With HISS, we obtain for Cs2GaF5 (P4/mmm) an average electron effective mass of 0.58 mₑ.
With vdW-DF2, we obtain for Ca$_{2}$VI$_{6}$ (P$\bar{3}$1m, #162) (remark: doubtful) an average electron effective mass of 2.94 mₑ.